Simulation summary

1. Cu6Cr3RhMo4O24 (space group R-3): r²SCANh net magnetic moment 0.08 μB per atom
2. Mn5Ti3Ge2O20 (space group P2/m): r²SCAN+U (remark: the magnetic order is undecided) net magnetic moment 0.10 μB per atom
3. Li3Nd2(BO3)3 (space group P21/c): r²SCAN+rVV10 (remark: 4f moments left out) net magnetic moment 0.00 μB per atom
4. NbMn2P12 (space group C2/c): DFT-r2SCAN net magnetic moment 0.00 μB per atom
5. CaBeAsP (space group P21/m): DFT-r2SCAN net magnetic moment 0.00 μB per atom
6. ScAsS3 (space group Pnma): r²SCAN+rVV10 net magnetic moment 0.00 μB per atom
7. Ag2CuO4 (space group P21): r²SCAN+U net magnetic moment 0.00 μB per atom
8. Bi12SnO20 (space group I23): DFT-HSE06 net magnetic moment 0.00 μB per atom
9. FeN4 (space group P-1): DFT-r2SCAN net magnetic moment 0.00 μB per atom
10. Be5Ge2Si3N10 (space group P-4m2): DFT-HSE06 net magnetic moment 0.00 μB per atom
11. PbSnGeTe3 (space group P3m1): r²SCAN+rVV10 net magnetic moment 0.00 μB per atom
12. Li3Ba2NbP4 (space group P-3m1): DFT-HSE06 net magnetic moment 0.00 μB per atom
13. Pd5TlAs (space group P4/mmm): r²SCAN+rVV10 net magnetic moment 0.00 μB per atom
14. Pt2Ga3 (space group P-3m1): DFT-r2SCAN net magnetic moment 0.00 μB per atom
15. TlCuIn2Te4 (space group I-4): DFT-r2SCAN net magnetic moment 0.00 μB per atom
16. MgBe3Se4 (space group P-43m): r²SCAN+rVV10 net magnetic moment 0.00 μB per atom